Relaxed structures from a DFT study of these cases:
- N on O's site with added H near the interface of amorphous SiO2 on amorphous InGaZnO4
- N on O's site near the interface of amorphous SiO2 on amorphous InGaZnO4

They can include metastable forms and reference structures, such as a clean host or a free molecule. Learned potentials proposed many of the starting structures, and made any amorphous part.

A periodic cell (Ga20In20NO149Si35Zn20, charge +4, net moment 1 μB), relaxed in r2SCAN:
245
Lattice="11 0 0 0 11 0 0 0 26.3236" pbc="T T T"
O 7.748 10.05 0.13
Si 9.428 9.96 0.074
Zn 9.505 2.023 0.317
O 6.982 4.481 0.278
O 10.137 0.341 0.407
O 4.602 3.96 0.434
O 6.568 1.973 0.51
Zn 0.43 5.78 0.52
O 1.496 7.549 0.498
Ga 6.358 0.175 0.6
O 2.215 2.58 0.62
O 2.687 10.591 0.834
In 5.334 5.928 0.892
O 9.518 5.954 0.984
O 6.653 7.515 1.06
O 9.967 8.916 1.221
O 9.268 3.086 1.899
Zn 2.988 3.998 1.907
In 8.568 7.46 1.925
Zn 7.465 3.331 2.042
Ga 0.783 8.551 1.959
Zn 4.092 9.7 1.989
In 2.027 1.116 2.105
O 1.075 4.766 2.174
O 5.798 10.668 2.272
O 4.303 5.521 2.688
Ga 10.721 3.621 2.846
O 2.752 8.469 2.799
O 0.848 10.181 3
O 5.959 3.046 3.087
O 0.434 1.946 3.186
O 10.907 7.423 3.179
O 3.48 0.048 3.419
O 3.136 2.635 3.372
O 8.071 8.458 3.669
Zn 3.75 7.106 3.767
Zn 6.61 9.682 3.791
In 5.116 1.318 3.852
Ga 5.487 4.627 3.856
O 7.062 5.586 3.895
Zn 0.818 5.878 3.951
Ga 2.343 9.812 4.122
In 10.761 0.39 4.338
O 10.356 4.497 4.461
O 5.22 8.263 4.509
In 9.806 8.131 4.825
O 6.543 0.238 4.918
O 2.422 6.278 4.941
Ga 2.525 2.241 5.092
Zn 6.799 7.234 5.1
In 8.425 4.759 5.338
O 1.63 0.62 5.386
O 9.453 1.774 5.456
O 4.752 4.712 5.528
O 10.3 9.931 5.673
O 4.234 1.858 5.791
O 7.093 3.204 5.819
O 2.559 9.079 5.763
O 8.544 6.815 5.9
O 1.871 3.655 6.128
O 0.104 7.039 6.111
N 10.322 2.056 6.348
Ga 3.107 5.079 6.292
Zn 4.679 8.872 6.283
In 7.519 1.229 6.485
Ga 1.772 7.586 6.56
Zn 0.041 3.913 6.677
Ga 5.55 3.624 6.866
O 6.171 7.818 7.112
O 9.409 4.767 7.318
In 1.76 10.586 7.287
Ga 4.362 0.922 7.433
O 2.949 6.489 7.457
Ga 9.877 6.658 7.499
O 7.946 10.505 7.508
Zn 9.837 9.993 7.627
O 4.266 10.124 7.649
O 5.897 1.823 7.811
O 3.894 3.95 7.918
O 6.485 4.889 7.926
Ga 7.411 8.828 8.023
O 2.697 1.267 8.144
O 9.161 8.197 8.243
O 1.476 8.711 8.205
O 8.43 2.196 8.389
O 0.101 0.13 8.488
Ga 2.397 3.014 8.576
Zn 5.694 6.589 8.599
O 0.544 3.305 8.729
Ga 7.909 3.962 8.681
O 0.317 6.197 8.718
Zn 10.159 1.7 9.153
In 2.255 6.966 9.431
Ga 6.569 1.398 9.579
O 4.299 7.624 9.567
Ga 10.763 4.756 9.657
O 6.798 9.052 9.745
Zn 4.832 4.121 9.89
In 4.699 9.588 9.899
O 4.923 0.633 10.04
O 8.926 4.861 9.961
Zn 0.847 9.573 10.03
O 6.582 3.22 10.083
O 3.128 2.979 10.314
O 3.468 5.524 10.593
O 6.255 6.08 10.553
O 2.719 10.068 10.821
O 7.644 0.669 10.876
O 10.28 10.304 10.902
In 3.082 1.065 11.089
O 1.341 7.926 11.104
In 8.324 9.589 11.053
O 9.829 2.348 11.229
O 0.538 4.942 11.309
Ga 7.939 5.832 11.262
Ga 4.725 6.714 11.394
Zn 2.372 4.253 11.579
O 8.947 7.298 11.702
In 7.8 2.549 11.884
Ga 10.616 0.783 11.983
O 1.259 1.598 12.045
O 4.736 8.487 12.086
In 0.142 6.864 12.41
Zn 10.581 3.769 12.528
O 5.703 2.558 12.569
O 7.699 4.556 12.579
In 2.668 8.9 12.794
O 7.572 9.432 12.987
O 4.563 5.685 13.094
O 3.57 1.089 13.171
O 2.196 6.828 13.412
O 2.45 4.138 13.505
O 9.885 10.976 13.502
Si 5.076 1.428 13.608
O 10.224 5.424 13.613
Zn 8.521 7.833 13.634
Ga 5.743 9.1 13.602
O 5.92 0.082 13.697
O 10.423 8.33 13.761
O 1.343 10.154 13.779
In 6.056 4.344 13.88
Si 3.116 5.592 13.946
O 8.204 2.049 14.008
Zn 7.89 0.098 14.053
In 1.855 2.044 14.075
O 10.798 2.629 14.052
Si 10.835 9.823 14.228
O 6.599 7.611 14.422
O 4.061 9.159 14.544
O 5.172 2.577 14.773
Si 9.452 2.525 14.971
Si 9.798 5.415 15.18
O 8.68 6.606 15.403
O 9.108 3.999 15.534
O 3.486 5.62 15.508
O 6.418 5.205 15.623
Si 7.032 6.663 15.687
O 10.391 9.97 15.788
O 2.145 1.977 16.025
O 0.111 5.662 16.061
Si 4.051 9.636 16.12
O 9.765 1.52 16.185
O 5.369 10.574 16.243
O 7.896 10.793 16.326
O 2.739 10.458 16.542
Si 9.511 10.996 16.67
O 4.409 3.67 17.037
Si 3.631 5.077 17.041
O 6.707 7.354 17.095
O 4.285 8.409 17.119
Si 6.516 0.157 17.198
Si 2.458 0.935 17.198
O 6.291 1.75 17.352
O 2.124 4.916 17.619
Si 0.627 5.536 17.586
Si 5.309 7.455 17.928
O 3.782 1.365 18.05
Si 4.956 2.477 17.969
O 4.51 6.055 17.992
O 1.226 0.844 18.231
O 0.656 7.045 18.176
O 9.82 10.798 18.221
O 10.585 4.612 18.415
O 6.56 10.468 18.647
Si 10.865 0.722 19.077
O 10.086 2.127 19.241
O 5.369 3.056 19.421
O 5.788 8.061 19.36
O 2.672 8.215 19.503
Si 1.251 7.44 19.616
Si 10.337 3.648 19.688
Si 5.956 9.609 19.878
O 4.444 10.018 20.302
O 1.517 6.071 20.421
O 0.242 8.413 20.424
O 0.174 0.057 20.506
O 3.117 3.886 20.475
O 0.633 3.62 20.634
O 9.091 4.186 20.606
Si 4.706 3.811 20.674
O 5.195 5.35 20.818
Si 3.38 8.908 20.794
Si 1.804 4.62 21.033
O 6.851 9.867 21.192
Si 0.636 9.731 21.296
O 2.225 9.681 21.62
O 4.058 7.716 21.686
O 5.03 2.995 22.036
Si 5.005 6.446 21.988
Si 8.841 3.976 22.181
O 6.504 6.942 22.286
O 7.626 2.963 22.454
O 1.904 4.856 22.634
O 10.907 9.702 22.724
Si 6.862 10.367 22.745
O 8.918 7.97 22.832
O 10.216 3.482 22.882
O 6.166 0.821 22.988
Si 6.198 2.427 22.977
O 8.504 5.359 23.019
O 8.434 10.56 23.141
Si 7.825 6.845 23.154
O 4.386 5.658 23.302
Si 9.503 9.38 23.397
O 6.189 9.264 23.696
Si 2.927 5.161 23.827
Si 10.604 3.518 24.437
O 5.928 3.017 24.494
O 2.982 3.766 24.678
O 2.381 6.405 24.743
O 0.737 2.416 24.776
O 7.487 6.834 24.771
O 3.009 1.014 24.952
O 2.775 9.181 25.013
O 9.757 9.241 24.994
O 10.884 4.992 25.098
O 9.171 3.166 25.202
Si 2.273 2.45 25.313
In 6.253 8.487 25.534
In 8.69 5.259 25.558
Si 2.711 7.678 25.682
Si 3.332 10.582 25.657
O 4.961 10.378 25.959
Si 5.921 3.29 26.066
O 4.247 7.475 26.261

A periodic cell (Ga20In20NO149Si35Zn20, charge +4, net moment 1 μB), relaxed in r2SCAN:
245
Lattice="11 0 0 0 11 0 0 0 26.3236" pbc="T T T"
Si 9.264 10.118 0.091
O 4.689 10.279 0.135
O 7.583 9.996 0.167
O 6.722 1.924 0.444
O 1.511 7.48 0.499
O 9.692 0.574 0.572
O 4.648 3.773 0.591
Zn 0.439 5.791 0.563
Ga 6.237 0.187 0.71
Zn 8.826 2.208 0.654
O 2.181 2.534 0.744
O 2.018 10.41 0.842
In 5.384 5.815 0.888
O 9.518 6.025 0.968
O 9.963 9.057 1.143
O 6.587 7.509 1.159
Ga 0.878 8.752 1.818
In 8.579 7.572 1.869
Zn 3.021 3.906 1.98
In 1.9 1.041 2.192
O 9.054 3.336 2.203
O 1.081 4.789 2.196
O 5.996 10.849 2.492
Zn 4.617 9.407 2.632
O 4.327 5.442 2.692
O 2.75 8.446 2.772
Ga 10.725 3.689 2.888
O 10.957 7.534 3.077
O 0.365 2.011 3.22
O 5.955 2.897 3.22
O 0.696 10.208 3.212
Zn 7.815 2.613 3.444
O 3.449 10.964 3.362
O 3.067 2.581 3.495
O 8.135 8.578 3.637
Zn 3.718 7.016 3.731
Ga 5.581 4.591 3.808
Zn 7.404 10.331 3.751
Zn 0.843 5.994 3.879
In 4.977 1.247 4.02
O 7.049 5.695 3.959
O 8.51 0.927 4.099
Ga 2.271 9.735 4.065
O 5.129 8.302 4.293
In 10.58 0.596 4.513
O 10.461 4.576 4.549
In 9.949 8.305 4.748
Zn 6.854 7.48 4.89
O 2.436 6.244 4.96
Ga 2.494 2.264 5.228
O 6.227 10.938 5.265
In 8.511 5.008 5.365
O 4.793 4.611 5.484
O 1.475 0.766 5.566
O 7.381 3.236 5.582
O 2.583 9.179 5.738
O 9.933 10.078 5.779
O 4.151 1.788 5.936
O 8.641 7.026 5.869
Zn 5.039 9.386 5.983
O 0.205 7.262 6.108
In 7.824 1.161 6.202
N 9.975 2.062 6.291
Ga 3.192 5.087 6.29
O 1.939 3.657 6.387
Zn 10.962 3.751 6.548
Ga 1.929 7.645 6.532
Ga 5.744 3.643 6.771
O 6.263 8.051 6.959
O 9.519 4.913 7.342
In 2.009 10.658 7.318
O 6.174 1.941 7.525
O 3.047 6.498 7.453
Ga 9.973 6.836 7.459
O 4.266 10.204 7.588
Ga 4.575 1.018 7.677
O 6.674 4.991 7.731
Zn 9.916 10.141 7.72
O 7.875 10.804 7.881
O 4.125 4.009 7.96
Ga 7.47 8.952 8.013
O 1.611 8.782 8.219
Zn 5.622 6.641 8.28
O 9.215 8.356 8.273
O 2.846 1.343 8.397
O 8.684 2.294 8.396
O 0.284 0.188 8.536
Ga 2.521 3.164 8.501
Ga 8.063 4.063 8.596
O 0.661 3.408 8.807
O 0.338 6.392 8.761
Zn 10.435 1.827 9.144
Ga 7.084 1.296 9.154
In 2.299 7.094 9.41
O 4.426 7.625 9.475
Ga 10.813 4.892 9.597
O 5.272 0.667 9.666
O 6.861 8.949 9.76
In 4.806 9.607 9.782
O 6.793 3.122 9.909
Zn 5.053 4.086 9.862
O 8.981 4.915 9.967
Zn 0.907 9.654 9.973
O 3.302 3.118 10.315
O 6.158 5.832 10.516
O 3.296 5.711 10.633
O 2.893 10.128 10.714
O 7.742 0.582 10.828
In 3.115 1.145 10.848
O 10.272 10.276 10.844
In 8.439 9.323 11.047
O 1.361 8.068 11.143
O 9.776 2.284 11.206
Ga 7.882 5.787 11.221
O 0.505 4.967 11.309
Ga 4.714 6.704 11.314
Zn 2.37 4.305 11.531
O 8.88 7.254 11.699
In 7.745 2.571 11.788
Ga 10.613 0.749 11.94
O 1.259 1.567 11.875
O 4.759 8.454 12.046
In 0.237 6.856 12.431
O 5.704 2.543 12.468
Zn 10.512 3.799 12.48
O 7.707 4.54 12.573
In 2.706 8.946 12.741
O 3.568 1.075 12.975
O 7.585 9.395 12.966
O 4.552 5.654 13.066
O 2.21 6.846 13.42
Si 5.051 1.407 13.487
O 2.415 4.141 13.459
O 9.882 10.955 13.453
O 5.902 0.063 13.602
O 10.239 5.44 13.618
Ga 5.746 9.065 13.563
Zn 8.523 7.786 13.665
O 10.415 8.325 13.706
O 1.337 10.168 13.735
In 6.024 4.314 13.841
In 1.863 2.024 13.92
O 8.185 2.018 13.924
O 10.784 2.591 13.947
Si 3.109 5.577 13.919
Zn 7.875 0.083 13.966
Si 10.832 9.813 14.189
O 6.587 7.581 14.408
O 4.065 9.164 14.508
O 5.104 2.536 14.676
Si 9.441 2.482 14.883
Si 9.781 5.381 15.174
O 8.655 6.569 15.398
O 9.095 3.95 15.46
O 3.451 5.588 15.489
O 6.403 5.158 15.591
Si 7.001 6.621 15.672
O 10.36 9.936 15.742
O 2.248 1.944 15.862
O 9.756 1.481 16.098
O 0.052 5.611 16.114
Si 4.04 9.624 16.093
O 5.358 10.562 16.225
O 7.872 10.774 16.341
O 2.722 10.44 16.518
Si 9.492 10.973 16.63
O 4.399 3.655 17.008
Si 3.587 5.043 17.021
Si 2.455 0.949 17.104
O 6.662 7.305 17.077
O 4.255 8.389 17.087
Si 6.491 0.135 17.21
O 6.267 1.729 17.372
O 2.085 4.864 17.61
Si 0.583 5.473 17.633
Si 5.261 7.421 17.905
O 3.743 1.368 18.013
Si 4.93 2.471 17.962
O 4.453 6.029 17.974
O 1.16 0.964 18.063
O 0.604 6.973 18.241
O 9.831 10.79 18.177
O 10.567 4.55 18.492
O 6.491 10.44 18.662
Si 10.875 0.736 19.006
O 10.034 2.089 19.276
O 5.735 8.018 19.338
O 5.317 3.07 19.415
O 2.612 8.069 19.591
Si 1.149 7.374 19.698
Si 10.312 3.592 19.773
Si 5.866 9.56 19.873
O 4.34 9.944 20.272
O 0.32 0.053 20.384
O 3.096 4.031 20.403
O 0.16 8.42 20.438
O 1.295 6.03 20.578
O 0.628 3.511 20.696
Si 4.671 3.858 20.661
O 9.092 4.142 20.719
Si 3.328 8.819 20.843
O 5.254 5.362 20.86
Si 1.751 4.576 21.086
O 6.71 9.76 21.23
Si 0.61 9.743 21.273
O 2.174 9.586 21.676
O 4.056 7.676 21.752
O 4.913 3.032 22.031
Si 5.013 6.413 22.064
Si 8.794 3.98 22.296
O 6.485 6.962 22.421
O 7.496 3.074 22.565
O 1.923 4.692 22.687
O 10.802 9.867 22.651
Si 6.719 10.383 22.743
O 6.038 0.845 22.82
O 8.907 8.063 22.879
Si 6.064 2.438 22.985
O 10.119 3.397 23.027
O 8.544 5.42 23.1
O 8.297 10.63 23.072
Si 7.848 6.913 23.233
O 4.375 5.581 23.34
Si 9.429 9.528 23.375
O 6.053 9.404 23.832
Si 2.928 5.05 23.88
O 5.739 2.844 24.533
Si 10.578 3.411 24.573
O 2.33 6.316 24.727
O 0.747 2.343 24.846
O 2.982 3.694 24.796
O 7.556 6.972 24.848
O 9.707 9.565 24.97
O 2.787 9.084 25.088
O 2.974 0.91 25.179
O 10.88 4.923 25.163
Si 2.262 2.377 25.442
O 9.169 3.162 25.391
In 8.681 5.287 25.564
In 6.133 8.465 25.613
Si 2.72 7.56 25.686
Si 3.096 10.456 25.924
Si 5.936 3.222 26.084
O 4.275 7.284 26.171
O 6.876 4.56 26.29

A periodic cell (Ga20In20NO149Si35Zn20, charge +4, net moment 1 μB), relaxed in r2SCAN:
245
Lattice="11 0 0 0 11 0 0 0 26.3236" pbc="T T T"
O 6.826 4.492 0.079
O 7.38 9.885 0.115
Si 9.037 9.991 0.237
O 6.594 1.848 0.491
O 4.555 3.736 0.528
Zn 0.333 5.615 0.506
O 1.383 7.423 0.533
Zn 8.763 2.068 0.648
O 2.136 2.584 0.59
Ga 6.117 0.113 0.75
In 5.261 5.767 0.808
O 2.072 10.486 0.769
O 9.406 5.93 0.917
O 9.365 0.334 1.037
O 9.604 8.763 1.185
O 6.325 7.54 1.337
Ga 0.355 8.419 1.731
Zn 3 3.91 1.873
In 2.033 1.102 2.014
In 8.301 7.173 2.041
O 1.028 4.64 2.122
O 8.989 3.229 2.211
O 5.946 10.632 2.531
O 3.352 8.229 2.603
Zn 5.254 8.752 2.571
O 4.409 5.303 2.69
Ga 10.684 3.486 2.802
O 0.339 1.774 2.975
O 0.705 9.72 3.045
O 10.806 7.17 3.065
O 5.912 2.666 3.314
O 3.185 0.084 3.427
O 3.05 2.659 3.395
Zn 7.8 2.482 3.465
Ga 2.486 9.444 3.607
O 8.083 8.457 3.694
Ga 5.663 4.425 3.779
O 7.161 5.569 3.842
Zn 0.886 5.722 3.815
Zn 3.924 6.827 3.818
Zn 7.418 10.247 3.829
In 10.49 0.226 3.979
In 4.916 0.995 4.065
O 8.531 0.852 4.266
O 10.552 4.308 4.522
O 5.284 8.068 4.558
In 9.94 8.125 4.696
O 2.442 6.189 4.889
Ga 2.501 2.366 5.082
Zn 6.947 7.287 5.136
In 8.639 4.828 5.27
O 6.242 10.862 5.307
O 1.086 1.054 5.525
O 4.839 4.558 5.452
O 2.466 9.185 5.452
O 7.441 3.172 5.561
O 10.07 9.966 5.59
O 3.76 1.291 5.93
O 8.72 6.818 5.865
O 1.942 3.72 6.178
O 0.22 7.326 6.169
Ga 2.003 7.576 6.186
Zn 5.286 9.276 6.152
In 7.754 1.163 6.302
N 0.112 1.547 6.424
Ga 3.239 5.072 6.357
Zn 0.088 3.682 6.676
Ga 5.747 3.733 6.869
In 2.369 10.713 6.959
O 6.468 7.997 7.185
O 9.623 4.777 7.291
O 3.017 6.641 7.368
Zn 10.646 9.542 7.399
O 0.135 0.766 7.461
O 6.042 1.999 7.452
Ga 10.006 6.685 7.467
O 4.339 10.122 7.629
O 4.009 4.075 7.826
O 6.768 4.987 7.76
Ga 4.618 0.951 7.888
O 7.69 10.829 7.923
O 8.746 2.248 8.148
O 1.442 9.213 8.143
O 9.371 8.318 8.184
Ga 7.66 8.994 8.19
O 2.843 1.312 8.485
Zn 5.825 6.603 8.52
Ga 8.138 3.989 8.591
Ga 2.635 3.156 8.659
O 0.407 6.35 8.742
O 0.751 3.416 8.816
Zn 10.359 1.782 9.147
Ga 7.185 1.165 9.252
In 2.315 7.14 9.35
O 4.453 7.628 9.515
O 5.325 0.65 9.677
Ga 10.865 4.878 9.662
O 7.022 3.018 9.87
O 9.002 5.067 9.865
O 7.023 8.932 9.931
In 4.97 9.569 9.953
Zn 1.254 9.85 10.046
O 10.981 0.232 10.118
O 3.509 3.185 10.369
Zn 5.377 3.8 10.529
O 6.157 5.758 10.575
O 3.154 5.829 10.749
O 8 0.566 10.816
O 3.096 10.204 10.878
In 3.267 1.229 11.021
O 1.407 8.196 11.084
O 9.874 2.614 11.23
Ga 7.938 5.82 11.259
O 0.528 5.063 11.355
Ga 4.684 6.665 11.364
In 8.412 9.602 11.376
Zn 2.356 4.277 11.578
Ga 10.869 1.104 11.752
O 8.83 7.37 11.754
O 1.473 1.985 11.941
In 7.861 2.427 11.857
O 4.865 8.444 12.077
O 5.729 2.505 12.174
In 0.373 6.927 12.421
Zn 10.48 3.945 12.581
O 7.747 4.497 12.559
O 10.02 10.723 12.676
In 2.809 9.028 12.793
O 3.616 1.236 13.122
O 4.62 5.632 13.092
O 7.679 9.455 13.327
O 5.897 0.119 13.442
Si 5.167 1.568 13.446
O 2.32 6.963 13.424
O 2.415 4.277 13.531
O 10.255 5.589 13.639
Ga 5.797 9.068 13.629
Zn 8.608 7.76 13.73
O 10.531 8.352 13.701
O 1.393 10.3 13.652
Si 10.85 9.924 13.886
O 8.322 1.896 13.965
O 10.83 2.588 13.969
In 6.13 4.294 13.966
Si 3.185 5.67 13.952
In 1.974 2.211 14.068
Zn 7.645 0.136 14.331
O 6.54 7.5 14.384
O 4.119 9.236 14.543
O 5.376 2.531 14.697
Si 9.499 2.544 14.912
Si 9.782 5.468 15.187
O 9.058 4.034 15.343
O 10.174 10.326 15.318
O 3.492 5.721 15.526
O 8.668 6.658 15.457
O 6.464 5.189 15.715
Si 6.992 6.673 15.711
O 2.05 2.105 16.042
O 0.049 5.616 16.134
Si 4.073 9.767 16.108
O 5.421 10.677 16.2
O 9.761 1.701 16.251
O 7.885 10.924 16.399
O 2.755 10.607 16.466
Si 9.526 0.138 16.563
O 4.383 3.77 17.061
Si 3.592 5.161 17.058
O 6.644 7.453 17.066
O 4.255 8.565 17.149
Si 2.461 1.062 17.182
Si 6.481 0.269 17.264
O 6.313 1.858 17.427
O 2.088 4.988 17.641
Si 0.561 5.517 17.664
Si 5.257 7.552 17.919
O 3.808 1.444 18.011
Si 4.955 2.588 17.981
O 4.449 6.167 17.994
O 10.001 10.756 18.03
O 1.286 0.955 18.284
O 0.508 7.028 18.251
O 10.558 4.545 18.489
O 6.443 10.536 18.687
Si 10.889 0.717 19.035
O 10.01 2.065 19.253
O 5.735 8.104 19.364
O 5.333 3.143 19.454
O 2.529 8.162 19.592
Si 1.095 7.407 19.703
Si 10.269 3.577 19.758
Si 5.832 9.643 19.901
O 4.301 10.007 20.305
O 3.041 3.967 20.392
O 0.121 10.998 20.447
O 1.304 6.014 20.48
O 0.097 8.371 20.533
O 0.569 3.507 20.703
Si 4.616 3.881 20.687
O 9.046 4.155 20.694
Si 3.258 8.896 20.85
O 5.128 5.408 20.878
Si 1.708 4.572 21.047
O 6.721 9.841 21.22
Si 0.509 9.721 21.347
O 3.986 7.741 21.746
O 2.096 9.649 21.689
O 4.845 3.066 22.067
Si 4.931 6.475 22.07
Si 8.724 3.993 22.27
O 6.429 6.975 22.404
O 7.424 3.086 22.501
O 1.855 4.777 22.638
O 5.985 0.858 22.84
O 10.736 9.807 22.752
Si 6.672 10.396 22.755
Si 6.016 2.45 22.981
O 10.026 3.382 23.001
O 8.447 5.411 23.142
O 8.82 8.054 23.124
O 8.232 10.628 23.171
Si 7.722 6.902 23.322
O 4.289 5.673 23.364
Si 9.366 9.546 23.521
O 5.944 9.365 23.741
Si 2.845 5.084 23.85
O 5.756 2.87 24.538
Si 10.477 3.319 24.549
O 0.687 2.275 24.745
O 2.935 3.677 24.668
O 2.205 6.28 24.777
O 7.313 6.871 24.922
O 2.949 0.904 25.033
O 10.782 4.822 25.142
O 2.681 9.05 25.067
O 9.68 9.691 25.113
Si 2.216 2.357 25.297
O 9.082 2.995 25.361
In 8.595 5.153 25.526
In 5.939 8.475 25.538
Si 2.599 7.55 25.701
Si 3.064 10.465 25.823
Si 5.883 3.164 26.106
O 4.173 7.253 26.131
O 4.668 10.27 26.275

A periodic cell (Ga20In20NO149Si35Zn20, charge +2, net moment 1 μB), relaxed in r2SCAN:
245
Lattice="11 0 0 0 11 0 0 0 26.3236" pbc="T T T"
O 6.889 4.49 0
Si 9.332 10.048 0.145
O 4.745 10.226 0.106
O 7.638 9.908 0.208
O 6.724 1.839 0.419
O 1.552 7.408 0.512
O 9.762 0.5 0.585
Zn 8.837 2.107 0.591
O 4.652 3.689 0.575
Zn 0.425 5.727 0.584
Ga 6.292 0.101 0.741
O 2.166 2.443 0.715
O 2.084 10.351 0.801
In 5.397 5.744 0.877
O 9.512 5.985 0.988
O 6.555 7.468 1.18
O 10.006 8.964 1.187
In 8.556 7.545 1.83
Zn 3.022 3.806 1.938
Ga 0.928 8.653 1.863
In 1.892 0.94 2.162
O 9.055 3.167 2.2
O 1.053 4.634 2.177
O 6.079 10.761 2.521
O 4.335 5.347 2.663
Zn 4.663 9.32 2.668
O 2.76 8.393 2.826
Ga 10.698 3.513 2.883
O 0.042 7.397 3.083
O 0.749 10.163 3.121
O 6.018 2.792 3.237
O 3.527 10.874 3.288
O 0.478 1.931 3.365
O 3.143 2.5 3.438
Zn 7.867 2.423 3.465
Zn 3.734 6.93 3.673
O 8.157 8.507 3.65
Ga 5.566 4.475 3.792
Zn 0.803 5.774 3.834
O 7.031 5.581 3.944
Zn 7.417 10.256 3.871
In 4.996 1.167 4.02
Ga 2.282 9.775 4.112
O 8.562 0.812 4.321
O 5.147 8.195 4.304
In 10.64 0.462 4.597
O 10.408 4.392 4.552
In 9.963 8.104 4.71
O 2.467 6.009 4.866
Zn 6.847 7.362 4.882
Ga 2.494 2.195 5.141
O 1.779 0.488 5.341
In 8.485 4.885 5.326
O 6.187 10.875 5.32
O 4.775 4.543 5.467
O 7.351 3.118 5.671
O 2.611 8.943 5.714
O 10.594 9.725 5.733
O 8.612 6.912 5.846
O 4.179 1.829 5.919
Zn 5.063 9.294 6.006
O 0.182 6.953 6.066
Ga 1.933 7.318 6.15
O 1.847 3.517 6.327
In 7.795 1.128 6.384
Ga 3.181 4.9 6.36
N 10.434 1.583 6.542
Ga 5.696 3.533 6.743
Zn 10.848 3.526 6.661
O 6.249 7.969 6.984
In 2.015 10.48 7.163
O 9.435 4.782 7.323
O 2.921 6.435 7.408
Ga 9.961 6.649 7.455
O 8.286 10.497 7.527
O 10.811 0.847 7.625
O 6.056 1.835 7.62
Zn 10.184 9.746 7.636
O 4.207 10.152 7.573
Ga 4.411 0.988 7.659
O 6.549 4.953 7.696
O 3.953 3.893 7.901
Ga 7.548 8.865 7.922
O 2.629 1.215 8.256
O 9.2 8.102 8.312
O 8.42 2.278 8.425
Zn 5.7 6.679 8.411
O 1.087 9.136 8.381
Ga 2.325 3.008 8.478
Ga 7.949 4.098 8.592
O 0.497 3.314 8.829
O 0.354 6.271 8.752
Zn 10.073 1.753 9.315
In 2.234 7.075 9.345
Ga 6.731 1.566 9.407
O 4.28 7.711 9.442
O 6.859 9.184 9.625
O 4.99 0.757 9.705
Ga 10.773 4.816 9.661
Zn 4.796 4.173 9.792
In 4.775 9.654 9.794
O 6.582 3.378 9.939
O 8.933 4.939 9.942
O 3.126 3.07 10.239
Zn 1.011 9.754 10.236
O 6.28 6.221 10.409
O 3.459 5.627 10.533
O 10.381 10.824 10.475
O 7.682 0.811 10.793
In 8.405 9.812 10.867
O 2.884 10.194 10.861
In 3.252 1.204 11.07
O 1.411 8.044 11.115
Ga 7.927 5.931 11.202
O 9.807 2.54 11.29
O 0.547 5.039 11.32
Ga 4.752 6.763 11.318
Zn 2.376 4.323 11.511
O 9.022 7.347 11.636
In 7.726 2.72 11.807
Ga 10.698 1.028 11.968
O 1.364 1.741 12.002
O 4.79 8.534 12.021
O 5.698 2.503 12.344
In 0.179 6.927 12.379
Zn 10.584 3.9 12.581
O 7.608 4.695 12.554
In 2.756 8.963 12.794
O 7.613 9.529 12.768
O 4.572 5.758 13.054
O 3.626 1.134 13.155
O 9.915 10.964 13.251
O 2.455 4.229 13.448
O 2.208 6.915 13.411
Zn 8.528 7.929 13.501
Ga 5.787 9.22 13.515
Si 5.147 1.56 13.579
O 10.25 5.52 13.643
O 5.956 0.146 13.668
O 10.429 8.385 13.708
O 1.359 10.204 13.694
Zn 7.916 0.202 13.785
O 8.246 2.102 13.932
In 5.969 4.278 13.898
Si 3.135 5.669 13.908
O 10.827 2.629 14.02
In 1.971 2.16 14.052
Si 10.848 9.888 14.117
O 6.698 7.79 14.349
O 4.112 9.223 14.513
O 5.174 2.58 14.802
Si 9.465 2.572 14.931
Si 9.771 5.488 15.194
O 8.676 6.684 15.416
O 9.096 4.047 15.476
O 6.375 5.357 15.523
O 3.456 5.655 15.483
Si 7.024 6.787 15.613
O 10.353 10.093 15.646
O 2.068 2.11 16.024
O 0.053 5.685 16.131
Si 4.059 9.731 16.084
O 9.726 1.584 16.169
O 5.394 10.617 16.266
O 2.748 10.595 16.431
O 7.898 10.806 16.424
Si 9.501 0.049 16.634
Si 3.612 5.132 17.024
O 6.63 7.497 16.998
Si 2.469 1.048 17.15
O 4.425 3.76 17.068
O 4.188 8.509 17.116
Si 6.52 0.202 17.247
O 6.331 1.8 17.394
O 2.11 4.958 17.619
Si 0.592 5.516 17.642
Si 4.985 2.545 17.949
Si 5.253 7.545 17.867
O 3.803 1.437 17.999
O 4.474 6.143 17.951
O 9.929 10.781 18.149
O 1.274 0.929 18.225
O 0.583 7.002 18.287
O 10.597 4.547 18.479
O 6.482 10.536 18.72
Si 10.917 0.717 19.05
O 10.062 2.074 19.27
O 5.749 8.087 19.316
O 5.386 3.099 19.421
O 2.619 8.093 19.623
Si 1.169 7.374 19.736
Si 10.343 3.581 19.755
Si 5.882 9.608 19.902
O 4.357 9.966 20.335
O 3.135 4 20.394
O 0.255 0.025 20.456
O 0.176 8.389 20.509
O 1.347 6.011 20.576
O 0.666 3.492 20.665
Si 4.713 3.854 20.665
O 9.129 4.133 20.705
O 5.261 5.369 20.871
Si 3.343 8.831 20.88
Si 1.79 4.548 21.073
Si 0.61 9.724 21.333
O 6.748 9.753 21.251
O 2.185 9.598 21.709
O 4.066 7.671 21.775
O 4.956 3.014 22.026
Si 5.019 6.403 22.089
Si 8.831 3.955 22.285
O 7.538 3.032 22.528
O 6.491 6.941 22.454
O 1.948 4.647 22.672
O 10.828 9.816 22.723
O 6.073 0.818 22.834
Si 6.753 10.351 22.777
O 8.911 8.024 22.912
Si 6.108 2.413 22.978
O 10.163 3.389 23.004
O 8.552 5.386 23.081
O 8.326 10.59 23.129
O 4.381 5.546 23.345
Si 7.858 6.867 23.263
Si 9.446 9.476 23.436
O 6.064 9.371 23.846
Si 2.934 5.003 23.882
O 5.783 2.835 24.517
Si 10.576 3.369 24.572
O 2.335 6.276 24.71
O 0.747 2.282 24.812
O 2.982 3.639 24.785
O 7.562 6.898 24.875
O 9.741 9.463 25.02
O 3.005 0.855 25.135
O 2.836 9.02 25.069
O 10.901 4.856 25.189
O 9.138 3.09 25.319
Si 2.259 2.307 25.413
In 8.709 5.202 25.601
In 6.146 8.42 25.619
Si 2.74 7.502 25.683
Si 3.15 10.403 25.894
Si 5.955 3.152 26.086
O 4.295 7.208 26.155
